First-principles data

[PBEsol] Co2NiAg [P4/mmm], Fe substituting for Ni, 1 in 8: lattice constant a = 3.588 Å, lattice constant c = 3.737 Å, mean distance from the doped site to its 12 nearest neighbours = 2.568 Å, change in volume per atom = 0.233 %
[HSE12s] GaI2 [C2], (100) surface, 16.5 Å film (remark: doubtful: it includes the strain energy of another functional's geometry): surface energy = 0.03 J/m²
[r2SCAN] Cd2 Mg1 S2 Te1 [P3m1], (11-20) surface plane, 8.5 Å thick: electron affinity = 3.75 eV
[HSE06+D3] Hf2 S3 Se3 Zr1 [Cm]: volume = 24.4 Å³ per atom